Crystal  Space group  Case  Functional  Remark  Result
monoclinic Ga8TeSe3S4  #6  Ga(Se)[0] (site 2 of 3), 32-atom host supercell  r2SCAN+D4  -  calculated gap between the highest occupied and lowest unoccupied levels 0.000 eV
Pb7HgTe8  Pmmm  -  optB88-vdW  -  calculated gap between the highest occupied and lowest unoccupied levels 0.146 eV
monoclinic SrAuBiSe3  #11  -  rev-vdW-DF2  -  calculated gap between the highest occupied and lowest unoccupied levels 0.000 eV
FrKAg2Te2  P-3m1  Cl substituting for Te, 1 in 8  AM05  -  calculated gap between the highest occupied and lowest unoccupied levels 0.000 eV
rutile titanium dioxide  -  Co(Ti), 1 of 16 replaced  DFT-HSE06  -  calculated gap between the highest occupied and lowest unoccupied levels 1.079 eV; net magnetic moment of the simulation cell (spin only) 1 μ_B; largest on-site spin moment 1.276 μ_B
trigonal In5Ga3Te2Se6  #156  In(Se)[0] (site 5 of 6), 48-atom host supercell  rVV10  doubtful: the moment doesn't fit the electron count, so bands are partly filled on this k-mesh  calculated gap between the highest occupied and lowest unoccupied levels 0.000 eV
monoclinic InGa6As6Sb  #8  Si(Ga) (site 5 of 6), 1 of 18 replaced  DFT-HSE06  -  calculated gap between the highest occupied and lowest unoccupied levels 0.000 eV
orthorhombic Ga3PAsSb  #31  -  DFT-PBEsol  -  calculated gap between the highest occupied and lowest unoccupied levels 0.053 eV
tetragonal InPO4 (indium phosphate)  #141  Ti(In), 1 of 8 replaced  Hartree-Fock  -  calculated gap between the highest occupied and lowest unoccupied levels 14.64 eV
tetragonal HgGa2Po4  #82  Si(Ga) (site 1 of 2), 1 of 10 replaced  DFT-r2SCAN  -  calculated gap between the highest occupied and lowest unoccupied levels 0.000 eV
rhombohedral YSc4Al3N8  #160  As(N) (site 7 of 8), 12.5% As-doped  DFT-HSE06  -  calculated gap between the highest occupied and lowest unoccupied levels 0.000 eV
triclinic ScSbSe2Te  #1  Sn(Sb) (next to 6 Se), 1 of 6 replaced  BEEF-vdW  -  calculated gap between the highest occupied and lowest unoccupied levels 0.000 eV
AlN (aluminum nitride)  -  Ru(Al), 1 of 36 replaced  DFT-HSE06  -  calculated gap between the highest occupied and lowest unoccupied levels 0.000 eV; net magnetic moment of the simulation cell (spin only) 1 μ_B; largest on-site spin moment 0.716 μ_B
Ge3Si5  P2/m  P substituting for Si (site 3 of 5), 1 in 20  GFN1-xTB (tight binding)  -  calculated gap between the highest occupied and lowest unoccupied levels 0.000 eV
orthorhombic Rb2CoNi2S4  #69  Va(Co)[0], 36-atom host supercell  r2SCANh  -  calculated gap between the highest occupied and lowest unoccupied levels 0.811 eV; net magnetic moment of the simulation cell (spin only) 5 μ_B; largest on-site spin moment 1.816 μ_B
orthorhombic KGaSb4  #62  Va(Sb)[0] (site 3 of 4), 48-atom host supercell  DFT-HSE06  -  calculated gap between the highest occupied and lowest unoccupied levels 0.000 eV
trigonal ordered WSe0.75Te1.25  #156  Sb(Te) (site 3 of 5), 1 of 15 replaced  DD-RSH-CAM  -  calculated gap between the highest occupied and lowest unoccupied levels 0.000 eV
LiBi4Nb3O14  C2/c  neutral O vacancy (site 3 of 7), 44-atom cell  DD-r2SCANH  -  calculated gap between the highest occupied and lowest unoccupied levels 2.132 eV
monoclinic SrAgO2  #12  Hg(Ag) (10-fold site), 1 of 6 replaced  DFT-HSE06  -  calculated gap between the highest occupied and lowest unoccupied levels 0.000 eV
monoclinic ordered Ge0.7Si0.3  #8  P(Si) (site 1 of 3), 1 of 9 replaced  GFN1-xTB (tight binding)  -  calculated gap between the highest occupied and lowest unoccupied levels 0.000 eV
TiS2I2  -  sheet  DFT (LDA)  -  calculated gap between the highest occupied and lowest unoccupied levels 0.767 eV
orthorhombic CN  #58  Zn(C), 1 of 16 replaced  DFT-PBEsol  -  calculated gap between the highest occupied and lowest unoccupied levels 1.390 eV
Ga7N2P5  I-4m2  Cd substituting for Ga (site 4 of 4), 14.3% Cd  DFT (LDA)  -  calculated gap between the highest occupied and lowest unoccupied levels 0.000 eV
monoclinic In5AlAs3Sb3  #6  Pb(In) (site 4 of 5), 1 of 10 replaced  DFT-HSE06  -  calculated gap between the highest occupied and lowest unoccupied levels 0.000 eV